Computed values

| Crystal | Space group | Theory | Remark | Energy of mixing from Al5P2As3 and Ga5P2As3 in the Imm2 structure [meV/atom] |
|---|---|---|---|---|
| Al2Ga3P2As3 | Cm | HSE06 | doubtful: it includes the strain energy of another functional's geometry | 0.502 |